DFT results

DFT (r2SCAN) gives ThIr2 (Fd-3m, no. 227) a colour CIELAB (L*) of 83, a colour CIELAB (a*) of -4, a colour CIELAB (b*) of 8 and a colour CIELAB (C*) of 10.
DFT (r2SCAN) predicts that MnNiAs (F-43m) has a colour CIELAB (L*) of 68, a colour CIELAB (a*) of 2, a colour CIELAB (b*) of -5 and a colour CIELAB (C*) of 6.
DFT (r2SCAN) gives LiPdF6 (R-3, no. 148) a colour CIELAB (L*) of 31, a colour CIELAB (a*) of 10, a colour CIELAB (b*) of -13 and a colour CIELAB (C*) of 16.
DFT (r2SCAN) gives Zr2RuSi2 (C2/m) a colour CIELAB (L*) of 75, a colour CIELAB (a*) of 1, a colour CIELAB (b*) of 1 and a colour CIELAB (C*) of 1.
DFT (r2SCAN) gives MgZr4Rh (P4/mmm, no. 123) a colour CIELAB (L*) of 82, a colour CIELAB (a*) of -2, a colour CIELAB (b*) of 4 and a colour CIELAB (C*) of 5.
DFT (r2SCAN) gives Mg2Rh2B (Cmmm, no. 65) a colour CIELAB (L*) of 73, a colour CIELAB (a*) of 0.00, a colour CIELAB (b*) of 4 and a colour CIELAB (C*) of 4.
DFT (r2SCAN) gives Ca3Mg (P63/mmc) a colour CIELAB (L*) of 86, a colour CIELAB (a*) of 2, a colour CIELAB (b*) of 10 and a colour CIELAB (C*) of 10.
DFT (r2SCAN) predicts that Ca2RhPt4Ge3 (P-4m2, no. 115) has a colour CIELAB (L*) of 79, a colour CIELAB (a*) of 1, a colour CIELAB (b*) of 9 and a colour CIELAB (C*) of 9.
DFT (r2SCAN) gives MgMnNi4 (F-43m, no. 216) a colour CIELAB (L*) of 82, a colour CIELAB (a*) of 3, a colour CIELAB (b*) of 4 and a colour CIELAB (C*) of 5.
DFT (r2SCAN) gives Ca2Pt4AuSi3 (P-4m2, no. 115) a colour CIELAB (L*) of 80, a colour CIELAB (a*) of 3, a colour CIELAB (b*) of 12 and a colour CIELAB (C*) of 13.
DFT (r2SCAN) predicts that TmAgSn (P63mc) has a colour CIELAB (L*) of 80, a colour CIELAB (a*) of -1, a colour CIELAB (b*) of 8 and a colour CIELAB (C*) of 8.
DFT (r2SCAN) predicts that Sc5Cu4Ag (P4/mmm, no. 123) has a colour CIELAB (L*) of 68, a colour CIELAB (a*) of 8, a colour CIELAB (b*) of 10 and a colour CIELAB (C*) of 13.
DFT (r2SCAN) predicts that ordered ZrAs0.5P0.5 (R3m, no. 160) has a colour CIELAB (L*) of 76, a colour CIELAB (a*) of -1, a colour CIELAB (b*) of 5 and a colour CIELAB (C*) of 5.
DFT (r2SCAN) gives Pd5Zn2P (Pbam) a colour CIELAB (L*) of 80, a colour CIELAB (a*) of -2, a colour CIELAB (b*) of 6 and a colour CIELAB (C*) of 6.
r²SCAN+rVV10 gives SrInBi (Pnma, no. 62) a colour CIELAB (L*) of 76, a colour CIELAB (a*) of -3, a colour CIELAB (b*) of -1 and a colour CIELAB (C*) of 3.
r²SCAN+rVV10 predicts that Tb4Sb3 (I-43d, no. 220) has a colour CIELAB (L*) of 66, a colour CIELAB (a*) of 4, a colour CIELAB (b*) of -3 and a colour CIELAB (C*) of 5.
DFT (r2SCAN) gives Sr2InGe2 (P4/mbm, no. 127) a colour CIELAB (L*) of 76, a colour CIELAB (a*) of 0.00, a colour CIELAB (b*) of 3 and a colour CIELAB (C*) of 3.
DFT (r2SCAN) predicts that PdGaSn (F-43m, no. 216) has a colour CIELAB (L*) of 83, a colour CIELAB (a*) of -1, a colour CIELAB (b*) of -9 and a colour CIELAB (C*) of 9.
DFT (r2SCAN) predicts that SrMgAu2Si2 (P-3m1, no. 164) has a colour CIELAB (L*) of 71, a colour CIELAB (a*) of 5, a colour CIELAB (b*) of 3 and a colour CIELAB (C*) of 5.
DFT (r2SCAN) gives La2Au2Zn3 (C2/m) a colour CIELAB (L*) of 82, a colour CIELAB (a*) of 1, a colour CIELAB (b*) of 9 and a colour CIELAB (C*) of 9.
DFT (r2SCAN) gives La2RuPN (P4/nmm, no. 129) a colour CIELAB (L*) of 70, a colour CIELAB (a*) of -1, a colour CIELAB (b*) of 4 and a colour CIELAB (C*) of 4.
DFT (r2SCAN) gives Zr2Zn3Al (Pmm2, no. 25) a colour CIELAB (L*) of 75, a colour CIELAB (a*) of -1, a colour CIELAB (b*) of 7 and a colour CIELAB (C*) of 7.
DFT (r2SCAN) gives LiBa2AlSi2 (Ibam, no. 72) a colour CIELAB (L*) of 74, a colour CIELAB (a*) of -1, a colour CIELAB (b*) of -1 and a colour CIELAB (C*) of 2.
DFT (r2SCAN) gives TaNb6Bi (Pm-3) a colour CIELAB (L*) of 81, a colour CIELAB (a*) of 1, a colour CIELAB (b*) of 1 and a colour CIELAB (C*) of 2.